Calculated properties

## Mo6 Ti1 (No. 12), (100) surface, 8.9 Å film
PET-OMat-S (machine-learned potential) results
specific surface energy: 2.97 J/m²

## S1 Se1 Sn1 (No. 74), (110) surface, 5.3 Å film
DFT (PBEsol) results
specific surface energy: 0.33 J/m²

## Co1 Li2 O4 Ti1 (No. 12), (010) surface, 5.9 Å film
rigid-ion Morse (force field) results
specific surface energy: 1.61 J/m²

## Ag1 Cu1 (No. 129), (110) surface, 7.9 Å film
DFT-LDA results
remark: doubtful: it includes the strain energy of another functional's geometry
specific surface energy: 1.52 J/m²

## CsCl-type NiAl, (110) surface, 6.1 Å film
DFT (PBEsol) results
remark: doubtful: it includes the strain energy of another functional's geometry
specific surface energy: 1.85 J/m²

## Be1 Mg1 O2 (No. 156), (11-20) surface, 4.5 Å film
DFT-LDA results
remark: doubtful: it includes the strain energy of another functional's geometry
specific surface energy: 1.08 J/m²

## Co1 Fe2 Ni1 (No. 8), (010) surface, 3.8 Å film
r2SCAN+rVV10 results
remark: doubtful: it includes the strain energy of another functional's geometry
specific surface energy: 2.72 J/m²

## Cd3SSe2 (I-4m2), (100) surface, 4.3 Å film
DFT (PBEsol) results
remark: doubtful: it includes the strain energy of another functional's geometry
specific surface energy: 0.30 J/m²